Simulation summary

BaVBi2 (I4/mmm) by SevenNet-l3i5 (machine-learned potential) => atomic volume 33 Å^3/atom